Simulation summary

Q: What does r2SCAN+rVV10 give for SiH(NMe2)3 adsorbed on β-Si3N4(0001) with 6.0 NH2 and 6.0 NH per nm² (0.67 intact molecules per nm²)?
A: The distortion energy of the surface on adsorption is 0.02 eV, the deformation energy of the adsorbate is 0.20 eV, the adsorbate-surface interaction energy relative to the deformed fragments is -0.93 eV and the change in nonlocal dispersion energy on adsorption is -0.52 eV.

Task: estimate the r2SCAN+rVV10 result for hydroxylated monoclinic ZrO2(-111) (4.5 bridging OH per nm²) with adsorbed TaF5 (0.75 intact molecules per nm²) (remark: a bond of the surface opens).
Answer: distortion energy of the surface on adsorption 1.74 eV, deformation energy of the adsorbate 3.79 eV, adsorbate-surface interaction energy relative to the deformed fragments -9.29 eV, change in nonlocal dispersion energy on adsorption -0.44 eV, ΔE_ZPE on adsorption 0.04 eV and highest harmonic vibrational frequency of the adsorbate 679 cm^-1

Q: What does r2SCAN+rVV10 give for trimethyl(pyrrolidino)silane adsorbed on amorphous SiO2 with 4.1 Si-CH3 per nm² (0.69 intact molecules per nm²) (remark: one small patch, and a learned potential made the glass)?
A: The distortion energy of the surface on adsorption is 0.03 eV, the deformation energy of the adsorbate is 0.06 eV, the adsorbate-surface interaction energy relative to the deformed fragments is -0.75 eV and the change in nonlocal dispersion energy on adsorption is -0.54 eV.

Q: What does r2SCAN+rVV10 give for SiMe3(NHSiMe3) adsorbed on hydroxylated α-Al2O3(0001), with 15.3 bridging OH per nm² (0.73 intact molecules per nm²)?
A: The distortion energy of the surface on adsorption is 0.02 eV, the deformation energy of the adsorbate is 0.09 eV, the adsorbate-surface interaction energy relative to the deformed fragments is -0.90 eV and the change in nonlocal dispersion energy on adsorption is -0.52 eV.

Task: estimate the r2SCAN+rVV10 result for SiMe3(OH) adsorbed on amorphous HfO2 with 6.7 OH per nm² (coverage 0.84 per nm², intact) (remark: one small patch, and a learned potential made the glass).
Answer: distortion energy of the surface on adsorption 0.58 eV, deformation energy of the adsorbate 0.12 eV, adsorbate-surface interaction energy relative to the deformed fragments -2.02 eV and change in nonlocal dispersion energy on adsorption -0.51 eV

Task: estimate the r2SCAN+rVV10 result for SiMe4 adsorbed on bare rutile TiO2(110) (0.87 intact molecules per nm²).
Answer: distortion energy of the surface on adsorption 0.07 eV, deformation energy of the adsorbate 0.06 eV, adsorbate-surface interaction energy relative to the deformed fragments -0.94 eV and change in nonlocal dispersion energy on adsorption -0.42 eV

Task: estimate the r2SCAN+rVV10 result for AlCl3 adsorbate on a fluorinated wz-ZnO(0001) slab with 5.6 bridging F per nm² (0.92 intact molecules per nm²) (remark: partly dissociated, with a bond stretched by over 18%; the slab has an unscreened polarization field; at best metastable, as a reacted form is lower in r2SCAN+rVV10; a bond of the surface opens).
Answer: distortion energy of the surface on adsorption 2.61 eV, deformation energy of the adsorbate 2.55 eV, adsorbate-surface interaction energy relative to the deformed fragments -8.84 eV, change in nonlocal dispersion energy on adsorption -0.35 eV, ΔE_ZPE on adsorption 0.04 eV and highest harmonic vibrational frequency of the adsorbate 699 cm^-1

Task: estimate the r2SCAN+rVV10 result for EtCOOH adsorbed on bare Ge(100), with buckled dimers (p(2×2)) (0.78 intact molecules per nm²).
Answer: distortion energy of the surface on adsorption 0.11 eV, deformation energy of the adsorbate 0.18 eV, adsorbate-surface interaction energy relative to the deformed fragments -1.35 eV and change in nonlocal dispersion energy on adsorption -0.25 eV

Q: What does r2SCAN+rVV10 give for CoCp(CO)2 adsorbed on Si(111), with one H on each top Si atom (0.87 intact molecules per nm²)?
A: The distortion energy of the surface on adsorption is 0.00 eV, the deformation energy of the adsorbate is 0.00 eV, the adsorbate-surface interaction energy relative to the deformed fragments is -0.37 eV and the change in nonlocal dispersion energy on adsorption is -0.30 eV.

Q: What does r2SCAN+rVV10 give for SiH2(NHtBu)2 adsorbed on fluorinated β-Ga2O3(010), with 2.9 terminal F and 8.7 bridging F per nm² (0.49 intact molecules per nm²) (remark: the surface is metastable, as it has a lower form; at best metastable, as a reacted form is lower in r2SCAN+rVV10; a bond of the surface opens)?
A: The distortion energy of the surface on adsorption is 1.76 eV, the deformation energy of the adsorbate is 0.70 eV, the adsorbate-surface interaction energy relative to the deformed fragments is -4.89 eV and the change in nonlocal dispersion energy on adsorption is -0.82 eV.

Task: estimate the r2SCAN+rVV10 result for HF adsorbed on bare NiO(100) (coverage 0.73 per nm², intact) (remark: no Hubbard U; at best metastable, as a reacted form is lower in r2SCAN+rVV10).
Answer: distortion energy of the surface on adsorption 0.16 eV, deformation energy of the adsorbate 0.53 eV, adsorbate-surface interaction energy relative to the deformed fragments -1.41 eV, change in nonlocal dispersion energy on adsorption -0.09 eV, ΔE_ZPE on adsorption 0.02 eV and highest harmonic vibrational frequency of the adsorbate 1638 cm^-1

Task: estimate the r2SCAN+rVV10 result for C2H6 on Ru(0001) with every fcc hollow filled by H (0.99 intact molecules per nm²).
Answer: distortion energy of the surface on adsorption 0.00 eV, deformation energy of the adsorbate 0.00 eV, adsorbate-surface interaction energy relative to the deformed fragments -0.23 eV and change in nonlocal dispersion energy on adsorption -0.18 eV